DFT results

| compound | case | method | remark | dipole moment [D] |
|---|---|---|---|---|
| gaseous Ta(CH3)3(NH2)Cl | - | ωB97X-D3(BJ) | - | 3.55 |
| gaseous Sc(Me-amd)2(NH2NH) | Me-amd: N,N'-dimethylacetamidinate | ωB97X-D3(BJ) | - | 1.69 |
| gaseous Mn(SiH3)(CO)4 | name: tetracarbonyl(silyl)manganese | ωB97M-V without VV10//ωB97X-D3(BJ) | - | 1.94 |
| gaseous SiClI2CH3 | - | ωB97X-D3(BJ) | - | 1.77 |
| gaseous SiHBr(N(CH3)2)2 | - | ωB97X-D3(BJ) | - | 2.49 |
| gaseous PdH(hfac) | name: (hexafluoroacetylacetonato)hydridopalladium | ωB97M-V without VV10//ωB97X-D3(BJ) | - | 2.10 |
| gaseous RuH3I(PF3)3 | - | ωB97X-D3(BJ) | a species has a lower, rearranged form | 3.11 |